Computed values

A Ta atom (in Cl4Ta; bonded to 4 Cl, and to 3 Pt of the surface) of the adsorbed product of the step TaCl5 → TaCl4* + Cl* on uncovered (111) face of platinum (at a coverage of 0.94/nm²) was studied in PBEsol ΔSCF on r2SCAN+rVV10 geometries (remark: not checked against measurements; the program warned about the relaxation's electronic state; the product may have lower forms; less sure for a transition metal in a compound), where its Ta 4f7/2 BE shift from Ta with 5 bonded Cl neighbors in TaCl5 vapor (WF of the adsorbate-free surface added) equals -3.02 eV.
Within r2SCAN ΔSCF on r2SCAN+rVV10 geometries, a Ta atom (in C8H24N4Ta; bonded to 4 N, and to 2 O of the surface) of the adsorbed product of the step Ta(NMe2)5 → Ta(NMe2)4* + NMe2* on bare m-HfO2(-111) surface (at a coverage of 0.76/nm²) (remark: not checked against measurements; the product may have lower forms; less sure, as electrons probably drifted into a level that the hole pulls down; less sure for a transition metal in a compound) is found to have a chemical shift of the Ta 4f7/2 binding energy relative to Ta bonded to 5 N in gaseous Ta(NMe2)5 of 1.40 eV and a final-state (screening) part of the Ta 4f7/2 shift (relative to Ta bonded to 5 N in gaseous Ta(NMe2)5) of -0.91 eV.